crystal & space group & system & theory & remark & result \\
\hline
gaseous CuHCl & - & name: chlorohydridocopper & ωB97M-V//ωB97X-D3(BJ) & not checked against measurements & vertical IP 10.87 eV; adiabatic IP (cation undergoes rearrangement) 7.28 eV \\
amorphous-phase InGaZnO$_4$ & - & O atom (neighbours Ga at 1.85 Å (which has 3 O), Zn at 2.01 Å (4 O), Zn at 2.04 Å (4 O), Zn at 2.12 Å (5 O); 3.21 Å from the defect) at an O vacancy (charge +1; the missing O was bonded to 2 In, 1 Ga and 1 Zn; nearest metals Ga at 1.7 Å, In at 2.4 Å, Zn at 2.6 Å, In at 2.8 Å and Zn at 3.2 Å) & r2SCAN & a learned potential made the glass; this form is never the stable one in HSE06 & l = 0 component of the spin population in the atom's PAW augmentation sphere 0.005 electrons; l = 1 projected spin population in the atom's PAW augmentation sphere 0.044 electrons \\
hydroxylated α-quartz SiO$_2$(0001) surface with a geminal silanol density of 9.7 OH/nm² & - & etch step (*O)2Si(OH)2 + HF(g) → (*O)SiF(OH)2 + *OH (HF breaking the Si-O back bond, with a neighbouring group of the surface as the proton's relay), surface unit cell of 1.44 nm² & transition-state theory on rev-vdW-DF2//r²SCAN+rVV10 & r2SCAN+rVV10 missed its lab check on barriers; a higher saddle may lie on the way & log10 of the rate per vacant site in s⁻¹ for barrier crossing from the gas phase, 1 Torr and 25 °C -18.5; log10 of the rate per vacant site in s⁻¹ for barrier crossing from the gas phase, 1 Torr and 250 °C -9.8; log10 of the rate per vacant site in s⁻¹ for barrier crossing from the gas phase, 1 Torr and 600 °C -5.1; base-10 logarithm of the forward rate constant in s⁻¹ at 25 °C, with the adsorbed state as the initial state -17.0; base-10 logarithm of the forward rate constant in s⁻¹ at 250 °C, with the adsorbed state as the initial state -4.6; base-10 logarithm of the forward rate constant in s⁻¹ at 600 °C, with the adsorbed state as the initial state 2.1 \\
monoclinic HfO$_2$ & - & Cu$_{\mathrm{Hf}}$ defect, charge +1, spin 1, about C1 symmetry, nucleus: O with 2 Hf at 2.06 to 2.09 Å and 1 O at 2.30 Å, 2.71 Å from the atom with the most spin & PBEsol on HSE06 geometries & a lower, rearranged state exists; the ground state is unsure & isotropic hyperfine interaction with the oxygen-17 nucleus -13.5 MHz; anisotropic part b of the ¹⁷O hyperfine interaction (A∥ = a$_{iso}$ + 2b) -44.6 MHz; electric quadrupole interaction constant eQV_zz/h of O-17 -8.82 MHz; Voronoi spin population of the atom 0.630 electrons \\
Zn in place of one Ni atom 2.1 Å below the Al/Ni-terminated NiAl(110) surface & - & - & r²SCAN+rVV10 on rescaled rev-vdW-DF2 geometries & the same calculation in rev-vdW-DF2 missed its lab check on pure metals & substitution energy of Zn for Ni relative to solid Zn and ferromagnetic bulk Ni 1.25 eV; segregation energy ΔE$_{seg}$ referenced to a like site 4.2 Å beneath the surface (negative values favour this site) -0.24 eV \\
Rh deposition on an Rh(111) substrate by thermal ALD with sequential exposures to RhH(PF$_3$)$_4$ and then N$_2$O & - & doses: 10 Pa for 2 s then 100 Pa for 10 s, with 5 s purges & a mean-field microkinetic model on r²SCAN+rVV10//rev-vdW-DF2 (worse than guessing on published processes) & this model missed its lab check; the slab's lower magnetic state isn't used; unlimited, CVD-like growth from an endless supply of gas, with solid Rh2P favoured; not yet steady & net per-cycle Rh growth at 100 °C 1.1 atoms/nm² \\
reaction SiOH* → OH* + Si* on Mo/Si-terminated tetragonal MoSi2(110) & - & - & r²SCAN+rVV10//rev-vdW-DF2 & not checked against measurements & reaction energy E$_{rxn}$, non-interacting separate adsorbates 0.01 eV \\
β-Si$_3$N$_4$(0001) with a mixed termination of 6.0 NH and 6.0 F per nm² & - & etch step (*N)2(*NH)SiF + CH3F(g) → (*N)2SiF2 + *NH(CH3) (CH3F breaking the Si-N back bond (to *NH)), 1.50 nm² supercell & r²SCAN+rVV10 & - & barrier ZPE correction (referenced to the adsorbed initial state) -0.03 eV; vibrational zero-point correction to the saddle-point energy relative to the infinitely separated reactants 0.01 eV; zero-point energy correction to the adsorption energy prior to reaction 0.04 eV; zero-point energy difference, product minus isolated reactants 0.12 eV \\
Si & - & (B$_{\mathrm{Si}}$–Fe$_{\mathrm{i}}$) defect complex, charge +1, spin 2, about Cs symmetry, nucleus: Fe with 1 B at 2.17 Å and 9 Si at 2.44 to 2.87 Å, part of the defect and with the most spin & PBEsol on HSE06 geometries & transition-metal guests' couplings missed their lab check; the orbital term is left out, and may be large & isotropic ⁵⁷Fe hyperfine coupling constant A$_{iso}$ -8.70 MHz; anisotropic ⁵⁷Fe hyperfine coupling constant b (A∥ = a + 2b) 1.08 MHz \\
a-InGaZnO (In:Ga:Zn = 10:1:1) & - & H atom (neighbours In at 1.96 Å (which has 4 O), In at 2.26 Å (5 O), In at 2.35 Å (5 O); nearest O at 2.69 and 2.74 Å) at an O vacancy holding one H (charge +1; as H on metal; the missing O was bonded to 4 In; nearest metals In at 2.2 Å, In at 2.2 Å, In at 2.3 Å, In at 2.3 Å and In at 3.4 Å) & r2SCAN & such values missed their lab check, which had only other elements; a learned potential made the glass & quadrupolar coupling C_Q(²H) 0.024 MHz; quadrupole asymmetry parameter η 0.52 \\
NiSi$_2$ & Fm-3m & Be$_{\mathrm{Ni}}$ defect & PBEsol & not checked against measurements & ΔE$_f$ at a hydrostatic volume change ΔV/V$_0$ = -1.5% 16 meV; ΔE$_f$ at a hydrostatic volume change ΔV/V$_0$ = +1.5% -20 meV; change in defect formation energy at -2% biaxial strain in the (001) plane 2 meV; change in defect formation energy at +2% biaxial strain in the (001) plane 41 meV; ΔE$_f$ at -1% strain under uniaxial stress along [100] 7 meV; ΔE$_f$ at +1% strain under uniaxial stress along [100] -1 meV \\
gas-phase SiHCl$_3$ + SiH$_2$ → SiH$_3$SiCl$_3$ insertion intermediate & - & in the singlet state, with the new bonds and those yet to be cleaved & ωB97X-D3(BJ) & - & entropy relative to the separated reactants at 298 K and 1 bar -166.6 J/(mol K); silicon–hydrogen interatomic distance (shorter additional reactant–reactant bond) 1.90 Å; bond order (Mayer) of the shorter extra silicon–hydrogen bond joining the two reactants 0.26; r(Si-H) for the longer additional inter-reactant bond 1.91 Å; Si–H Mayer bond order (longer extra bond linking the reactants) 0.26; net charge of the first reactant fragment from Hirshfeld population analysis -0.10 e \\